Calculated properties

Formula, Symmetry, System, Method, Result
S3 Se1 Te2 Zn6, P3m1, -0.8% equibiaxial strain in (0001), PBEsol, ε⊥ (normal to the (0001) plane) 0.513 %
Al1 B1 N1 Sb1, P3m1, -, rVV10, N(E) within ~0.2 eV of EF 0.180 states/eV per atom
La1 Na1 O6 Zr2, I-42m, +2% equibiaxial strain in (001), LDA, computed lowest direct bandgap 3.739 eV
Ir1 O8 Ru2 Ti1, P2/m, uniaxial [100] strain of -0.8%, vdW-DF2, N(E) within ~0.4 eV of EF 0.618 states/eV per atom; strain energy Es 0.194 meV/atom; uniaxial normal stress (compression negative) -0.723 GPa